## La3Pd2Au3 (Cmcm)
PBEsol results
cell volume per atom: 23 A^3/atom

## In3Te4 (R-3m), Sn on the In site (site 1 of 2), on 1 of 12 sublattice sites
HSE06+D3(BJ) results
remark: doubtful
substitution energy E_sub: 0.2 eV

## L10 NiPt (P4/mmm), V substituting for Pt, 1 in 16
r2SCAN results
remark: doubtful
lattice parameter a: 2.699 Å
unit-cell edge length c: 3.578 Å
average distance from the impurity site to the 12 nearest atoms: 2.605 Å
volume change per atom: -0.692 %

## ZrPd3 (100) (I4/mmm), 4.0 Å thick layer
PBEsol results
N(E) within ~0.2 eV of EF: 0.757 states/eV per atom

## Au9AgIn2 (P4/mmm), neutral Ag-on-Au antisite (site 3 of 4), 24-atom cell
r2SCAN results
average outward displacement of the defect's nearest neighbors: -0.010 Å
greatest distance moved by any host atom: 0.018 Å

## TiO2 (P6222)
LDA results
formation energy: -3.2 eV per atom
observed: TiO2 (rutile, P42/mnm): formation enthalpy -225 kcal/mol (298 K)

## Ti2Co2Cu (100) (P4/mbm), 10.0 Å thick layer
LDA results
remark: doubtful: it includes the strain energy of another functional's geometry
surface energy γ: 2.8 J m-2

## CsUAuTe3 (110) (Cmcm), 4.2 Å thick layer
HSE06 results
remark: doubtful: this k-mesh is coarse for a metal
ionization energy: 4.7 eV

## Al4InGaP4As2 (Cm)
HSE06 results
calculated bandgap energy: 2.2 eV

## Co3PtAl4 (R3)
r2SCAN results
B0: 166 GPa

## K3LaF6 (010) (C2/m), 6.7 Å thick layer
r2SCAN results
surface energy γ: 0.3 J m-2

## ScHfBi (P4/nmm)
r2SCAN results
N(E) within ~0.4 eV of EF: 0.756 states/eV per atom